Calculated properties

HSE06 hybrid DFT predicts that ScTaO₄ [I4₁md, No. 109] has a calculated direct band gap of 5.12 eV and a calculated energy gap including spin-orbit interaction of 4.78 eV. HSE06 hybrid DFT gives Ra2MgH2O2 [I4/mmm] a calculated direct band gap of 4.42 eV, a calculated energy gap including spin-orbit interaction of 3.96 eV, a density of 6.79 g cm⁻³ and an energy relative to competing phases of 14 meV per atom.